DFT results

r2SCAN+rVV10 gives C$_{15}$H$_{18}$ClNO$_2$ (P2$_1$, no. 4) a formation energy per atom of -0.20 eV per atom.